Calculated properties

r2SCAN on PBEsol geometries predicts that randomly placed interstitial N atoms in Mo [Im-3m] (12.0 per 100 lattice sites) has a Fermi-level DOS per atom of 0.64 states/(eV atom).